crystal; symmetry; system; method; result
monoclinic Cu4FeGe2S7; C2, monoclinic; XPS S 2p3/2 signal; DFT-HSE06; E_B measured from E_VBM 161.48 eV
orthorhombic TaO(PO4); Pnma, orthorhombic; XPS Ta 4f7/2 signal; DFT-HSE06; E_B measured from E_VBM 23.46 eV
monoclinic ZrSn(PO4)2; C2/m, monoclinic; XPS P 2p3/2 signal; DFT-HSE06; E_B measured from E_VBM 130.79 eV
monoclinic Ca2FeN2; C2/m, monoclinic; XPS Fe 2p3/2 signal; DFT-HSE06; E_B measured from E_VBM 706.09 eV
rhombohedral TiNb3O6; R-3, rhombohedral; XPS Nb 3d5/2 signal; DFT-HSE06; E_B measured from E_VBM 202.61 eV
rhombohedral CuRhF6; R-3, rhombohedral; XPS Cu 2p3/2 signal; DFT-HSE06; E_B measured from E_VBM 928.65 eV
cubic MgHg3Te4; P-43m, cubic; XPS Mg 2p signal, reference: magnesium, in space group 194; DFT-r2SCAN; "E_B measured from E_VBM 49.91 eV; binding energy shift ΔE_B 0.41 eV; initial-state component of the XPS chemical shift -0.34 eV; screening contribution to ΔE_B 0.75 eV"
M'-type GdTaO4; -; XPS Ta 4f7/2 signal; DFT-HSE06; E_B measured from E_VBM 22.50 eV
Ba6Ni5O15; R32; Ba 3d5/2 core level; r²SCAN+U; E_B measured from E_VBM 776.91 eV
monoclinic ZrVO4; P2/c, monoclinic; XPS Zr 3d signal, reference: zirconium, in space group 194; DFT-r2SCAN; "E_B measured from E_VBM 181.42 eV; binding energy shift ΔE_B 2.62 eV; initial-state component of the XPS chemical shift 0.90 eV; screening contribution to ΔE_B 1.72 eV"
Zn2Mo3O8; P63mc; Zn 2p3/2 core level; r²SCAN+U; E_B measured from E_VBM 1022.74 eV
tetragonal YOF; -; XPS Y 3d5/2 signal; DFT-HSE06; E_B measured from E_VBM 153.66 eV
monoclinic ZrMo2O8; C2/m, monoclinic; XPS O 1s signal, reference: IrO2, in space group 136; DFT-r2SCAN; "E_B measured from E_VBM 527.96 eV; binding energy shift ΔE_B -2.04 eV; initial-state component of the XPS chemical shift -3.34 eV; screening contribution to ΔE_B 1.30 eV"
tetragonal CdAs2; I4122, tetragonal; XPS Cd 3d signal, reference: cadmium, in space group 194; DFT-r2SCAN; "E_B measured from E_VBM 404.60 eV; binding energy shift ΔE_B -0.60 eV; initial-state component of the XPS chemical shift -1.10 eV; screening contribution to ΔE_B 0.50 eV"
orthorhombic Ca3TaN3; Cmcm, orthorhombic; XPS N 1s signal; DFT-HSE06; E_B measured from E_VBM 394.97 eV
3R-MoS2; R3m, rhombohedral; XPS S 2p signal, reference: 2H-TaS2, in space group 194; DFT-r2SCAN; "E_B measured from E_VBM 161.81 eV; binding energy shift ΔE_B 1.00 eV; initial-state component of the XPS chemical shift 0.84 eV; screening contribution to ΔE_B 0.16 eV"